When S on P's site next to Zn on Ga's site in zinc-blende GaP (F-43m) (in its lowest form at each charge) is calculated with HSE06 hybrid DFT (remark: not checked against measurements), the relaxation volume (charge 0) is 0.4 Å³, the slope of the formation energy with tensile biaxial strain in the (001) plane (charge 0) is -2 meV/%, the slope of the formation energy with tensile strain under uniaxial stress along [110] (charge 0, minimum over orientations) is -2 meV/% and the slope of the formation energy with tensile strain under uniaxial stress along [110] (charge 0, maximum over orientations) is 0 meV/%.

We ran r2SCAN meta-GGA on P migration by the interstitial mechanism in NiSi (Pnma) (at rest P takes a site of Si and pushes that atom out, at the highest saddle for diffusion within the (001) plane, P next to 4 Ni and 2 Si, host Ni displaced off the lattice sites) and found that its vibrational energy ħω of P in the fixed host (lower of two modes across the path) is 44 meV and its vibrational energy ħω of P in the fixed host (higher of two modes across the path) is 51 meV.

When an In atom (bonded to 4 O at 2.06 to 2.49 Å and 1 N at 2.17 Å; bonded to the added N; 6.0 Å into the amorphous InGa3Zn2O8 from the other interface) at an O vacancy with added N (charge 0; spin moment 1 μB; 6.4 Å into the amorphous InGa3Zn2O8 from the interface) in a stack of amorphous InGa₃Zn₂O₈ capped with amorphous HfO₂ is calculated with HSE06 ΔSCF (remark: atoms' shifts narrowly missed their lab check; one small model of the interface; the mean of any spin-split line), the core-level In 3d binding-energy shift (relative to the same atom without the defect) is -0.15 eV.

When a Zn atom (bonded to 4 O; 3.30 Å from the defect) at interstitial H (charge -1; as H on metal; nearest metals Zn at 1.6 Å, In at 1.9 Å, Zn at 2.2 Å, In at 3.2 Å and In at 3.2 Å) in amorphous InZnO_x (In/Zn = 1/1) is calculated with r2SCAN meta-GGA (remark: such values missed their lab check; a learned potential made the glass; usually not the lowest form at this charge), the quadrupole coupling C_Q of ⁶⁷Zn is 7.7 MHz and the field-gradient asymmetry η is 0.85.